| formula | space group | system | theory | remark | result |
|---|---|---|---|---|---|
| Li at an W site in a-W$_{64}$B$_{20}$N$_{16}$ | - | avg. over sites | r2SCAN meta-GGA | a learned potential made the glass | Bader charge on the Li atom 0.83 e; Bader atomic volume of Li 2.8 Å^3; local moment on the Li atom 0 μB; distance from Li to its nearest neighbor 2.03 Å |
| ZrC | Fm$\bar{3}$m | diffusion of interstitial Li | r2SCAN meta-GGA | - | Bader charge of Li in the lowest-energy configuration 0.78 e; magnetic moment of Li in the lowest-energy state 0 μB; relaxation volume in the lowest-energy state 7.9 Å^3; d$_{min}$(Li-C) in the lowest-energy configuration 2.03 Å; d$_{min}$(Li-Zr) in the lowest-energy configuration 2.22 Å |
| Re | P63/mmc | Li on Re's site | r2SCAN meta-GGA | - | Bader charge on Li 0.82 e; atomic magnetic moment of lithium 0 μB; defect relaxation volume -2.2 Å^3; shortest Li-Re interatomic distance 2.73 Å |